Simulation summary

[DFT (r2SCAN)] LaTaN2O (space group Fmmm), under uniaxial strain of +2% in the [010] direction: energy relative to the unstrained cell = 4.857 meV/atom, uniaxial stress, positive in tension = 6.054 GPa